Calculations on an indium dangling bond with two P neighbours and one O neighbour plus an added Cl atom, near a HfO2/InP(001) (In-terminated) interface (1.0 Å into the InP from interface 2, the lower cation-terminated (001) face of InP against HfO2) with TASK (remark: one site in one model; a lower structure may be missing; the passivant also bonds to other atoms; the same calculation in HSE06 missed its lab check) yield a (+2/0) charge transition level above the VBM of InP of 0.26 eV.
Calculations on V_P + O near the Al2O3/InP(001) interface with In termination (2.0 Å into the InP from interface 1, the upper cation-terminated (001) face of InP against Al2O3) with HISS (remark: one site in one model; a metastable level in HSE06; includes a wider rearrangement of the stack; the same calculation in HSE06 missed its lab check) yield a (+1/0) charge transition level above the VBM of InP of 1.51 eV and a (0/-1) charge transition level above the VBM of InP of 1.06 eV.
Calculations on As replacing Ga near the interface between pseudomorphic In0.5Ga0.5As and the InP(001) substrate (8.1 Å into the In0.5Ga0.5As from interface 1, at a site bonded to 4 As) with HSE (remark: one site in one model; this method missed its lab check) yield a (+1/0) charge transition level above the VBM of InP of 0.92 eV and a trap level (+1/0) below EC of InP of 0.40 eV.